First-principles data

Within r2SCAN ΔSCF on r2SCAN+rVV10 geometries, a surface Mg atom (bonded to 5 O, and to Cl of the adsorbate; 0.1 Å above the adsorbate-free surface's top heavy atom) beside intact adsorbed MoO2Cl2 on bare MgO(100) surface (surface coverage 0.71 nm⁻²) (remark: its lab check passed, but had no case like this; a bond of the surface opens) is found to have a binding energy offset of the magnesium 2p3/2 photoemission peak from the substrate's own peak of 0.69 eV, an initial-state term of ΔE_B(Mg 2p3/2) relative to the substrate line of 0.57 eV and a screening component of the substrate-referenced magnesium 2p3/2 binding-energy shift of 0.12 eV.